Computed values

With RPBE, we obtain for Ni/β-Mo2N(001) (single adatom, clean surface) (adsorption only, no surface reaction) (remark: the same calculation in r2SCAN+rVV10 missed its lab check) a binding energy relative to the free atom (positive = bound) of 3.52 eV.
Calculations on a single Au adatom on α-cristobalite SiO2(101) with 4.9 single silanols per nm² (adsorption only, no surface reaction) with r2SCAN+rVV10 (remark: this method missed its lab check) yield a binding energy relative to the free atom (positive = bound) of 0.55 eV.
With GGA-PBEsol, we obtain for a single W adatom on monolayer WS2 (unreacted with the surface) (remark: the same calculation in r2SCAN+rVV10 missed its lab check) a binding energy relative to the free atom (positive = bound) of 1.87 eV.
Calculations on a single In adatom on hydroxylated α-Al2O3(0001), with 15.3 bridging OH per nm² (adsorption only, no surface reaction) with rev-vdW-DF2 (remark: the same calculation in r2SCAN+rVV10 missed its lab check) yield a binding energy relative to the free atom (positive = bound) of 0.88 eV.
Calculations on a single Ag adatom on Ru(0001), with a full layer of H in fcc hollows (unreacted with the surface) with r2SCAN+rVV10 (remark: this method missed its lab check) yield a binding energy relative to the free atom (positive = bound) of 2.00 eV.
Calculations on a single Sb atom adsorbed on graphene (adsorption only, no surface reaction) with rev-vdW-DF2 (remark: the same calculation in r2SCAN+rVV10 missed its lab check) yield a binding energy relative to the free atom (positive = bound) of 0.18 eV.
Calculations on a single Pt adatom on monolayer h-BN (adsorption only, no surface reaction) with rev-vdW-DF2 (remark: the same calculation in r2SCAN+rVV10 missed its lab check; the program warned about an electronic state) yield a binding energy relative to the free atom (positive = bound) of 1.81 eV.
Calculations on an adsorbed Ir monomer on ML 1T-PtSe2 (adsorption only, no surface reaction) with rev-vdW-DF2 (remark: the same calculation in r2SCAN+rVV10 missed its lab check; rests on an intact structure that is metastable against reacting with the surface) yield a binding energy relative to the free atom (positive = bound) of 3.31 eV.
With r2SCAN+rVV10, we obtain for an isolated Rh adatom on clean, distorted cubic TaN(100) (adsorption only, no surface reaction) (remark: this method missed its lab check; the slab's magnetism may be an artefact; a soft, vacancy-free slab, unlike the real crystal) a binding energy relative to the free atom (positive = bound) of 4.48 eV.
Calculations on a single Ir adatom on monolayer MoSe2 (adsorption only, no surface reaction) with rev-vdW-DF2 (remark: the same calculation in r2SCAN+rVV10 missed its lab check; rests on an intact structure that is metastable against reacting with the surface) yield a binding energy relative to the free atom (positive = bound) of 3.15 eV.
With r2SCAN+rVV10, we obtain for a single In adatom on W(110) (unreacted with the surface) (remark: this method missed its lab check) a binding energy relative to the free atom (positive = bound) of 3.35 eV.
With GGA-PBEsol, we obtain for a single Rh adatom on β-Si3N4(10-10) with 4.5 NH2 and 4.5 NH per nm² (adsorption only, no surface reaction) (remark: the same calculation in r2SCAN+rVV10 missed its lab check; an atom lies within the surface) a binding energy relative to the free atom (positive = bound) of 2.96 eV.
Calculations on a single Mo adatom on Si(100)-(2×1), with one NH2 and one H on each dimer, and every NH2 on the same side of the row (allowing chemical reaction with the surface) with rev-vdW-DF2 (remark: the same calculation in r2SCAN+rVV10 missed its lab check; may include a change of the surface itself; an atom lies within the surface; it reacts with the surface, and a lower structure may well be missing) yield a binding energy relative to the free atom (positive = bound) of 3.96 eV.
Calculations on a single Al adatom on bare GaAs(110) (unreacted with the surface) with HSE06+D3(BJ)//r2SCAN+rVV10 (remark: the same calculation in r2SCAN+rVV10 missed its lab check) yield a binding energy relative to the free atom (positive = bound) of 2.30 eV.
Calculations on a lone tantalum adatom on the bare (-111) facet of monoclinic-phase HfO2 (adsorption only, no surface reaction) with rev-vdW-DF2 (remark: the same calculation in r2SCAN+rVV10 missed its lab check; rests on an intact structure that is metastable against reacting with the surface) yield a binding energy relative to the free atom (positive = bound) of 3.53 eV.
With GGA-PBEsol, we obtain for an isolated Ag adatom on NH-terminated TiN(111) (1 ML NH on the sites of the next N layer) (adsorption only, no surface reaction) (remark: the same calculation in r2SCAN+rVV10 missed its lab check; an idealized termination) a binding energy relative to the free atom (positive = bound) of 0.71 eV.
With GGA-PBEsol, we obtain for an adsorbed Cu monomer on ML 1T-SnS2 (adsorption only, no surface reaction) (remark: the same calculation in r2SCAN+rVV10 missed its lab check) a binding energy relative to the free atom (positive = bound) of 3.36 eV.
With rev-vdW-DF2, we obtain for a single Ag adatom on monolayer WSe2 (adsorption only, no surface reaction) (remark: the same calculation in r2SCAN+rVV10 missed its lab check) a binding energy relative to the free atom (positive = bound) of 0.59 eV.
Calculations on a lone Sn ad-atom on Ti(0001) (adsorption only, no surface reaction) with r2SCAN+rVV10 (remark: this method missed its lab check; the slab's magnetism may be an artefact) yield a binding energy relative to the free atom (positive = bound) of 4.32 eV.
With r2SCAN+rVV10, we obtain for a lone Al ad-atom on Cu(100) (adsorption only, no surface reaction) (remark: this method missed its lab check) a binding energy relative to the free atom (positive = bound) of 3.79 eV.
With GGA-PBEsol, we obtain for a single Cu adatom on monolayer MoS2 (unreacted with the surface) (remark: the same calculation in r2SCAN+rVV10 missed its lab check) a binding energy relative to the free atom (positive = bound) of 1.80 eV.
Calculations on an adsorbed Cu monomer on ML 1T-HfS2 (adsorption only, no surface reaction) with GGA-PBEsol (remark: the same calculation in r2SCAN+rVV10 missed its lab check) yield a binding energy relative to the free atom (positive = bound) of 3.28 eV.
With r2SCAN+rVV10, we obtain for a single Mo adatom on Si0.5Ge0.5(100)-(2×1), with one H on each dimer atom (allowing chemical reaction with the surface) (remark: this method missed its lab check; an atom lies within the surface; it reacts with the surface, and a lower structure may well be missing) a binding energy relative to the free atom (positive = bound) of 2.35 eV.
With r2SCAN+rVV10, we obtain for a lone Ru ad-atom on Pt(111) (adsorption only, no surface reaction) (remark: this method missed its lab check; includes a change of the slab's own moment; the program warned about an electronic state) a binding energy relative to the free atom (positive = bound) of 4.82 eV.